crystal, symmetry, system, expt., functional, remark, result
hexagonal Mg6AgZn3, P6_3mc, compare: mixture, -, DFT-PBEsol, -, PBEsol equilibrium volume 19.13 Å³/atom; E_f (PBEsol) -0.084 eV per atom
tetragonal Zn2AsBr, I-42d, -, -, r²SCAN+rVV10, -, B0 45 GPa
orthorhombic Li4B3C5, Pmm2, -, -, DFT-r2SCAN, -, enthalpy of formation -0.3 eV per atom
orthorhombic aluminum arsenide, Pbam, -, "AlAs (zincblende, F-43m): bulk modulus = 77 GPa", DFT-r2SCAN, -, B0 70 GPa
SrMgSnO4, Pmc21, -, -, DFT-r2SCAN, -, V/N 12 Å³/atom
orthorhombic Hg3GeTe5, C222_1, -, -, G₀W₀@r²SCAN (with r²SCAN's spin-orbit coupling added), -, "calculated direct QP gap (G₀W₀+SOC) 0.69 eV; calculated ΔEg (direct minus fundamental, SOC-corrected G0W0) 0.00 eV"
tetragonal FePd3, I4/mmm, -, -, DFT-r2SCAN, -, volumetric mass density 10.82 g cm⁻³; formation energy ΔEcp relative to the most competing phases 6 meV/atom; cohesive energy per atom 4.39 eV per atom; N(EF) 0.46 per eV per atom
tetragonal CdZnSb3As, P4_1, "temperature: 600, bands: hse06, carriers: electrons, doping: 19", -, r²SCAN's bands fitted to HSE06's (with spin-orbit coupling), -, Eg used (HSE06+SOC) 1.08 eV
triclinic (OF2)(PF5), P-1, -, -, r²SCAN+rVV10, -, V/N 13 Å³/atom
monoclinic NaCaTiTaO6, Pc, -, -, "G₀W₀@r²SCAN, before the exciton", -, calculated G0W0 band gap without excitonic effects 4.47 eV
tetragonal zinc tin nitride, P-4m2, -, -, r²SCAN+rVV10, -, volumetric mass density 6.59 g cm⁻³; formation energy ΔEcp relative to the most competing phases 10 meV/atom; cohesive energy per atom 3.80 eV per atom
monoclinic MgHg5S6, C2, (10-1)-oriented surface, -, DFT-r2SCAN, -, surface energy γ 0.3 J/m^2
monoclinic Si3As4, C2/m, temperature: 300, -, DFT-HSE06, -, "lattice part of the thermal conductivity parallel to c at room temperature (Boltzmann transport theory, HSE06 hybrid DFT) 6.68 W/(m K)"
AlSi2C2N, P63mc, temperature: 300, -, DFT-HSE06, -, "lattice thermal conductivity along the most conductive direction at room temperature from the Boltzmann transport equation with HSE06 347.82 W/(m K); isotopically pure mean κL at room temperature (HSE06, BTE) 316.60 W/(m K); HSE06-BTE ratio of four-phonon to total scattering for heat-conducting modes at room temperature 1.5 %; phonon MFP at 50% of cumulative κL at room temperature from the HSE06 Boltzmann transport equation 437.4 nm; phonon thermal conductivity along a at room temperature from the BTE with HSE06 force constants 347.82 W/(m K); bb component of the lattice thermal conductivity tensor at room temperature (BTE with HSE06 force constants) 347.82 W/(m K)"
triclinic Hg3V2O6, P-1, -, -, DFT-r2SCAN, -, modulus of elasticity in shear 16 GPa; modulus of elasticity 42 GPa
triclinic ZnMo3Te2Se2, P1, -, -, r²SCANh, -, enthalpy of formation -0.5 eV per atom
rhombohedral BaSn2Sb2, R-3m, -, -, HSE06 with spin-orbit coupling, -, "HSE06+SOC band gap 0.00 eV; E_inv (HSE06, negative for inverted bands) 0.00 eV; HSE06 topological band gap 0.00 eV"
cubic ScFe, Pm-3m, "double counting: fixed, bands: r2scan, kelvin: 600", -, "r²SCAN+DMFT at 600 K with a fixed double counting, paramagnetic, with an assumed rate for phonons", with mostly assumed scattering, ρ_DMFT(600 K) 34 μΩ cm
CaIn3N4, P-43m, -, -, r²SCAN+rVV10, -, volumetric mass density 5.62 g cm⁻³; formation energy ΔEcp relative to the most competing phases 315 meV/atom; cohesive energy per atom 3.79 eV per atom; N(EF) 1.09 per eV per atom
AlAsTe3, C2/m, -, -, HSEsol, -, magnetic moment 0.0 μB/atom
tetragonal GaHSe, P4_2/mmc, -, -, DFT-r2SCAN, -, magnetic moment 0.0 μB/atom
monoclinic Rb2In2TeS3, C2/c, "gap: G0W0, wavelength: 193, period: 100, width: 30, height: 150", -, "Meep, on r²SCAN+rVV10 with the gap of G₀W₀@r²SCAN", -, wire grid polarizer contrast ratio at 193 nm 39.2 dB; pass-axis transmittance of the wire grid at 193 nm 26 %
monoclinic Cu2NiTiO4, P2/m, "gap: HSE06, wavelength: 589, thickness: 500", -, "r²SCAN+U with independent particles and HSE06's gap, at 589 nm", -, real part of the refractive index at 589 nm (provided the direct gap exceeds the photon energy) 2.83; birefringence Δn at 589 nm for a photon energy below the direct gap 0.196
HfNbP, Pnma, -, -, DFT-r2SCAN, -, modulus of elasticity in shear 108 GPa; modulus of elasticity 272 GPa
trigonal GaPHI, P3m1, -, -, DFT-HSE06, -, calculated electronic band gap 1.4 eV
NaGa2(N3)N2, Cmc21, -, -, DFT-r2SCAN, -, calculated electronic band gap 2.4 eV
SnGe, P63mc, -, -, DFT-HSE06, -, enthalpy of formation 0.0 eV per atom
cubic Zn4Ga3B3O13, P-43n, -, -, DFT-r2SCAN, -, enthalpy of formation -2.1 eV per atom
Bi2Sb2TeSe5S2, Cm, -, -, r²SCAN+rVV10, -, enthalpy of formation -0.3 eV per atom
triclinic K7NaNb8O16F16, P1, -, -, r²SCANh, -, high-frequency relative permittivity 2.99; lowest optical phonon frequency ω_opt(Γ) 33 1/cm; highest Γ-point phonon frequency including LO–TO splitting 983 1/cm
CsLuCdSe3, Cmcm, -, -, HSEsol, -, enthalpy of formation -1.5 eV per atom
tetragonal BiScTe, P4/nmm, (110)-oriented surface, -, r²SCAN+rVV10, -, WF 3.9 eV